First-principles data

hybrid DFT (HSE06) run on triclinic Co3O2F4 (space group P-1, #2) finished: sizes of the largest moments within atomic spheres (Co) = 2.96 μB, sizes of the largest moments within atomic spheres (O) = 0.21 μB
hybrid DFT (HSE06) run on Fe4O3F5 (space group Pc) finished: sizes of the largest moments within atomic spheres (Fe) = 3.93 μB, sizes of the largest moments within atomic spheres (O) = 0.15 μB
hybrid DFT (HSE06) run on Cu2SnF8 (space group C2/m) finished: sizes of the largest moments within atomic spheres (Cu) = 0.82 μB
hybrid DFT (HSE06) run on orthorhombic BaCrO3 (space group C222_1, #20) finished: sizes of the largest moments within atomic spheres (Cr) = 1.70 μB
hybrid DFT (HSE06) run on cubic Y2Fe2O7 (space group Fd-3m, #227) finished: sizes of the largest moments within atomic spheres (Fe) = 3.66 μB
hybrid DFT (HSE06) run on triclinic Rb7GdFe6O2(PO4)8 (space group P-1, #2) finished: sizes of the largest moments within atomic spheres (Gd) = 6.86 μB, sizes of the largest moments within atomic spheres (Fe) = 4.03 μB, sizes of the largest moments within atomic spheres (O) = 0.10 μB
hybrid DFT (HSE06) run on monoclinic NaPt(SO4)2 (space group C2/m, #12) finished: sizes of the largest moments within atomic spheres (Pt) = 0.57 μB
hybrid DFT (HSE06) run on tetragonal RbBaUO4 (space group I4mm, #107) finished: sizes of the largest moments within atomic spheres (U) = 0.85 μB
hybrid DFT (HSE06) run on monoclinic Ce3PrNd2N6 (space group C2/m, #12) (remark: 4f moments left out) finished: sizes of the largest moments within atomic spheres (Ce) = 0.77 μB
hybrid DFT (HSE06) run on orthorhombic Th3NbN6 (space group Cmc2_1, #36) finished: sizes of the largest moments within atomic spheres (N) = 0.34 μB
hybrid DFT (HSE06) run on monoclinic MnGa2I8 (space group C2/m, #12) finished: sizes of the largest moments within atomic spheres (Mn) = 4.62 μB
hybrid DFT (HSE06) run on monoclinic Mn15CrO32 (space group C2/m, #12) finished: sizes of the largest moments within atomic spheres (Mn) = 2.70 μB, sizes of the largest moments within atomic spheres (Cr) = 1.77 μB
hybrid DFT (HSE06) run on Na4CuTeO6 (space group C2/c) finished: sizes of the largest moments within atomic spheres (Cu) = 0.71 μB
hybrid DFT (HSE06) run on FeGaF5 (space group C2/m) finished: sizes of the largest moments within atomic spheres (Fe) = 3.41 μB
hybrid DFT (HSE06) run on MgMo2O5 (space group Cmcm) finished: sizes of the largest moments within atomic spheres (Mo) = 0.98 μB
hybrid DFT (HSE06) run on Na4FeCl6F (space group F-43m) finished: sizes of the largest moments within atomic spheres (Fe) = 4.15 μB
hybrid DFT (HSE06) run on TlInUCl6 (space group P-31c) finished: sizes of the largest moments within atomic spheres (U) = 1.88 μB
hybrid DFT (HSE06) run on tetragonal KCeTiO4 (space group P4/nmm, #129) finished: sizes of the largest moments within atomic spheres (Ce) = 0.93 μB
hybrid DFT (HSE06) run on LiBa2Cu3O6 (space group Fmmm) finished: sizes of the largest moments within atomic spheres (Cu) = 0.66 μB, sizes of the largest moments within atomic spheres (O) = 0.20 μB
hybrid DFT (HSE06) run on orthorhombic ScRh3O6 (space group Cmmm, #65) finished: sizes of the largest moments within atomic spheres (Rh) = 0.91 μB
hybrid DFT (HSE06) run on trigonal CoThBr (space group P-3m1, #164) finished: sizes of the largest moments within atomic spheres (Co) = 1.39 μB
hybrid DFT (HSE06) run on Li2NiRh2O6 (space group C2/m) finished: sizes of the largest moments within atomic spheres (Ni) = 1.17 μB, sizes of the largest moments within atomic spheres (Rh) = 0.37 μB, sizes of the largest moments within atomic spheres (O) = 0.16 μB
hybrid DFT (HSE06) run on monoclinic Mg(VO)2(PO4)2 (space group P2_1/c, #14) finished: sizes of the largest moments within atomic spheres (V) = 0.72 μB
hybrid DFT (HSE06) run on rhombohedral CaY(BO3)2 (space group R-3, #148) finished: sizes of the largest moments within atomic spheres (O) = 0.12 μB